formula	case	functional	remark	segregation energy from a substitutional site in bulk Mo (negative if bound) [eV]
Sn at the Σ5 (001) twist grain boundary in bcc Mo	substituting on the most open Mo site, one solute atom per 0.99 nm²	r2SCAN meta-GGA	this method missed its lab check	-0.71